HSE06 on r2SCAN geometries run on amorphous indium zinc oxide with an atomic In:Zn ratio of 2:1, In atom (neighbours O at 2.06, 2.07, 2.18 and 2.23 Å; H at 1.83 Å; nearest metal Zn at 3.22 Å; 1.83 Å from the defect) at an O vacancy holding one H (charge -1; as H on metal; the missing O was bonded to 3 In; nearest metals In at 1.8 Å, In at 2.0 Å, In at 3.0 Å, In at 3.5 Å and Zn at 3.5 Å) (remark: such values missed their lab check, which had only other elements; a learned potential made the glass; it may ionize in a larger cell; metals trap two of the electrons, and in HSE06 such forms are almost never as stable as charge +1; includes a lasting rearrangement of the glass) finished: ¹¹⁵In quadrupolar coupling constant C_Q = -183 MHz, asymmetry parameter η of the electric field gradient tensor = 0.34
binary-encounter-Bethe (BEB) theory on G0W0 levels//ωB97X-D3(BJ) run on gaseous 4-MeOC6H4NH2, name: 4-methoxyaniline (remark: not checked against measurements) finished: Maxwell-averaged electron ionisation rate coefficient ⟨σv⟩ at T_e = 2 eV = 9.5e-16 m³/s, Maxwell-averaged electron ionisation rate coefficient ⟨σv⟩ at T_e = 3 eV = 5.8e-15 m³/s, Maxwell-averaged electron ionisation rate coefficient ⟨σv⟩ at T_e = 5 eV = 3.2e-14 m³/s, Maxwell-averaged electron ionisation rate coefficient ⟨σv⟩ at T_e = 10 eV = 1.5e-13 m³/s
rev-vdW-DF2 run on bare Re(0001) substrate, ordered monolayer of the thiol C10H5F17S (R-SH → RS* + ½ H2, R = 1H,1H,2H,2H-perfluorodecyl), 3.05 molecules per nm², 1 per cell (remark: this kind of calculation missed its lab check; such tilts were far too large) finished: cant angle of the chains from the surface normal = 46 deg
harmonic transition-state theory on optB88-vdW//rev-vdW-DF2 run on reaction Ru(cymene)* + O* → Ru(cyclo[C(CH(CH2)(CH3))CHCHC(CH3)CHCH])* + OH* on Ru(10-15), cymene: p-cymene (remark: the same calculation in rev-vdW-DF2 missed its lab check on barriers; an adsorbate's ring lies on the surface, and has nearly left its metal) finished: log10(k_f/s⁻¹) at 200 °C, per site at unit coverages = -2.9, log10(k_f/s⁻¹) at 300 °C, per site at unit coverages = -0.1, log10(k_f/s⁻¹) at 400 °C, per site at unit coverages = 1.8